First-principles data

Within DFT-PBEsol, ordered Y-for-Mo substitution (1 per 16 Mo sites) in Mo (Im$\bar{3}$m, No. 229) (charge-neutral Mo$_{15}$Y cell with Pm-3m symmetry, uniaxial tensile loading along [100], all other stress components relaxed to zero) is found to have a tensile Cauchy stress σ at a strain of 15% of 24.0 GPa.
Ordered Mg-for-Ru substitution (1 per 16 Ru sites) in Ru (P6$_3$/mmc, No. 194) (cell formula Ru$_{15}$Mg, SG P$\bar{6}$m2, charge 0, tensile axis [0001], other σ$_{ij}$ = 0) was studied in DFT-PBEsol, where its tensile Cauchy stress σ at a strain of 1% equals 4.82 GPa, its tensile Cauchy stress σ at a strain of 2.5% equals 11.4 GPa, its tensile Cauchy stress σ at a strain of 5% equals 20.9 GPa, its tensile Cauchy stress σ at a strain of 7.5% equals 27.6 GPa, its tensile Cauchy stress σ at a strain of 10% equals 31.6 GPa and its tensile Cauchy stress σ at a strain of 12.5% equals 33.2 GPa.
Within DFT-r2SCAN, GaN (F-43m) (in tension along [111], other stresses relaxed) is found to have a tensile Cauchy stress σ at a strain of 13.6% of 34.6 GPa, a tensile Cauchy stress σ at a strain of 15% of 34.1 GPa and a tensile Cauchy stress σ at a strain of 17.5% of 28.2 GPa.